Computed values

compound & symmetry & case & theory & result \\
\hline
indium silver oxide InAgO & P4/mmm & - & MACE-MPA-0 (machine-learned potential) & elastic stiffness constant C44 1.28 GPa; Poisson's ratio (Hill) 0.461 \\
LuYAl2O6 & P4/mmm & at 8 GPa & DFT (PBE) & average volume per atom 9.7 Å³ per atom \\